r²SCAN gives CaCd3 (space group Pm-3m) a width of the hyperbolic range of photon energy of 0.00 eV, a chroma C* of 4, a lightness L* of 96, a redness a* of -1, a yellowness b* of 4 and a least plasma energy over polarisations of 7.49 eV.
r²SCAN predicts that SrIn3 (space group Pm-3m) has a width of the hyperbolic range of photon energy of 0.00 eV, a chroma C* of 1, a lightness L* of 93, a redness a* of -1, a yellowness b* of 1 and a least plasma energy over polarisations of 6.91 eV.
r²SCAN predicts that Y5PdTe4 (space group R-3m) has a width of the hyperbolic range of photon energy of 0.00 eV, a chroma C* of 17, a lightness L* of 52, a redness a* of 17, a yellowness b* of -3 and a least plasma energy over polarisations of 2.14 eV.
r²SCAN predicts that Chevrel-type NaMo6S8 has a width of the hyperbolic range of photon energy of 0.00 eV, a chroma C* of 5, a lightness L* of 68, a redness a* of 4, a yellowness b* of -3 and a least plasma energy over polarisations of 1.69 eV.
r²SCAN+rVV10 gives LiHg2In2 (space group I4/mmm) a width of the hyperbolic range of photon energy of 0.00 eV, a chroma C* of 1, a lightness L* of 93, a redness a* of -1, a yellowness b* of -1 and a least plasma energy over polarisations of 5.47 eV.
r²SCAN predicts that Mg2Pt (space group P4/nmm) has a width of the hyperbolic range of photon energy of 0.00 eV, a chroma C* of 6, a lightness L* of 88, a redness a* of -2, a yellowness b* of 5 and a least plasma energy over polarisations of 5.92 eV.
r²SCAN predicts that SrPb2Sn (space group P3m1) has a width of the hyperbolic range of photon energy of 0.00 eV, a chroma C* of 1, a lightness L* of 90, a redness a* of 1, a yellowness b* of 1 and a least plasma energy over polarisations of 2.64 eV.
r²SCAN gives α-ThNi2P2 a width of the hyperbolic range of photon energy of 0.00 eV, a chroma C* of 2, a lightness L* of 72, a redness a* of -1, a yellowness b* of -2 and a least plasma energy over polarisations of 2.31 eV.
r²SCAN gives MgPd2In (space group Fm-3m) a width of the hyperbolic range of photon energy of 0.00 eV, a chroma C* of 30, a lightness L* of 81, a redness a* of 7, a yellowness b* of 29 and a least plasma energy over polarisations of 8.01 eV.
r²SCAN predicts that ScNi4B (space group P6/mmm) has a width of the hyperbolic range of photon energy of 0.00 eV, a chroma C* of 4, a lightness L* of 84, a redness a* of -1, a yellowness b* of 4 and a least plasma energy over polarisations of 2.98 eV.
r²SCAN predicts that rock-salt ScSb (space group Fm-3m) has a width of the hyperbolic range of photon energy of 0.00 eV, a chroma C* of 1, a lightness L* of 72, a redness a* of 1, a yellowness b* of -1 and a least plasma energy over polarisations of 2.64 eV.
r²SCAN+rVV10 gives Rb2Au3 (space group Immm) a width of the hyperbolic range of photon energy of 0.26 eV, a chroma C* of 6, a lightness L* of 71, a redness a* of -6, a yellowness b* of -1 and a least plasma energy over polarisations of 2.17 eV.
r²SCAN predicts that BaNb4O6 (space group P4/mmm) has a width of the hyperbolic range of photon energy of 0.00 eV, a chroma C* of 13, a lightness L* of 71, a redness a* of -2, a yellowness b* of 12 and a least plasma energy over polarisations of 2.93 eV.
r²SCAN+rVV10 predicts that CdI2-type NiTe2 has a width of the hyperbolic range of photon energy of 0.00 eV, a chroma C* of 11, a lightness L* of 87, a redness a* of -3, a yellowness b* of 10 and a least plasma energy over polarisations of 4.90 eV.
r²SCAN predicts that ordered CaMg0.5Cd0.5 (space group Fm-3m) has a width of the hyperbolic range of photon energy of 0.00 eV, a chroma C* of 7, a lightness L* of 78, a redness a* of -2, a yellowness b* of -7 and a least plasma energy over polarisations of 5.76 eV.
r²SCAN predicts that Li5Hg3 (space group P63/mcm) has a width of the hyperbolic range of photon energy of 0.00 eV, a chroma C* of 3, a lightness L* of 94, a redness a* of -2, a yellowness b* of 3 and a least plasma energy over polarisations of 4.80 eV.
r²SCAN predicts that ScRh3Ir2 (space group R-3m) has a width of the hyperbolic range of photon energy of 0.00 eV, a chroma C* of 8, a lightness L* of 88, a redness a* of -1, a yellowness b* of 8 and a least plasma energy over polarisations of 5.12 eV.
r²SCAN predicts that LiGa2Al2 (space group I4/mmm) has a width of the hyperbolic range of photon energy of 0.00 eV, a chroma C* of 1, a lightness L* of 92, a redness a* of 0.00, a yellowness b* of 0.00 and a least plasma energy over polarisations of 6.36 eV.
r²SCAN+rVV10 predicts that NbSn2 (space group Fddd) has a width of the hyperbolic range of photon energy of 0.00 eV, a chroma C* of 2, a lightness L* of 76, a redness a* of 0.00, a yellowness b* of 2 and a least plasma energy over polarisations of 3.01 eV.
r²SCAN gives SrCu2In (space group R-3m) a width of the hyperbolic range of photon energy of 0.30 eV, a chroma C* of 10, a lightness L* of 79, a redness a* of 5, a yellowness b* of 8 and a least plasma energy over polarisations of 2.73 eV.
r²SCAN+D4 predicts that Zr2Se3 (space group R-3m) has a width of the hyperbolic range of photon energy of 0.54 eV, a chroma C* of 14, a lightness L* of 56, a redness a* of 12, a yellowness b* of -7 and a least plasma energy over polarisations of 1.02 eV.
r²SCAN gives MgPdIn (space group F-43m) a width of the hyperbolic range of photon energy of 0.00 eV, a chroma C* of 14, a lightness L* of 95, a redness a* of -4, a yellowness b* of 13 and a least plasma energy over polarisations of 7.68 eV.
r²SCAN predicts that Sr2In (space group I4/mmm) has a width of the hyperbolic range of photon energy of 0.00 eV, a chroma C* of 20, a lightness L* of 82, a redness a* of 2, a yellowness b* of 20 and a least plasma energy over polarisations of 4.00 eV.
r²SCAN gives CaPdIn (space group P-62m) a width of the hyperbolic range of photon energy of 0.00 eV, a chroma C* of 17, a lightness L* of 83, a redness a* of 5, a yellowness b* of 16 and a least plasma energy over polarisations of 4.49 eV.
r²SCAN gives InBi (space group P4/nmm) a width of the hyperbolic range of photon energy of 0.00 eV, a chroma C* of 9, a lightness L* of 88, a redness a* of -1, a yellowness b* of 9 and a least plasma energy over polarisations of 3.41 eV.
r²SCAN predicts that MgNiB (space group Pnma) has a width of the hyperbolic range of photon energy of 0.00 eV, a chroma C* of 13, a lightness L* of 81, a redness a* of -3, a yellowness b* of 13 and a least plasma energy over polarisations of 2.87 eV.
r²SCAN+rVV10 gives Y3ReB7 (space group Cmcm) a width of the hyperbolic range of photon energy of 0.00 eV, a chroma C* of 4, a lightness L* of 70, a redness a* of -1, a yellowness b* of 4 and a least plasma energy over polarisations of 1.55 eV.
r²SCAN+rVV10 gives Hf2HgB2Te (space group P-3m1) a width of the hyperbolic range of photon energy of 0.27 eV, a chroma C* of 5, a lightness L* of 77, a redness a* of 3, a yellowness b* of 5 and a least plasma energy over polarisations of 0.76 eV.
r²SCAN predicts that RuO2 (space group Pa-3) has a width of the hyperbolic range of photon energy of 0.00 eV, a chroma C* of 34, a lightness L* of 70, a redness a* of 9, a yellowness b* of 33 and a least plasma energy over polarisations of 2.54 eV.
r²SCAN+rVV10 gives HfBF (space group P-3m1) a width of the hyperbolic range of photon energy of 0.87 eV, a chroma C* of 20, a lightness L* of 65, a redness a* of 19, a yellowness b* of 5 and a least plasma energy over polarisations of 0.09 eV.
r²SCAN gives Y2Ni2Ga7Ge (space group I4mm) a width of the hyperbolic range of photon energy of 0.00 eV, a chroma C* of 3, a lightness L* of 82, a redness a* of -2, a yellowness b* of 3 and a least plasma energy over polarisations of 2.18 eV.
r²SCAN predicts that AcBiTe (space group I4/mmm) has a width of the hyperbolic range of photon energy of 1.41 eV, a chroma C* of 20, a lightness L* of 54, a redness a* of 17, a yellowness b* of -10 and a least plasma energy over polarisations of 1.08 eV.